Computed values

Q: What does r²SCAN give for Al3GaNb4Zr4 in Amm2?
A: The average distance from Al to its 9 nearest neighbors is 2.835 Å.

Task: estimate the r²SCAN result for HfV2Al2In2 in Imm2.
Answer: average distance from Al to its 9 nearest neighbors 2.769 Å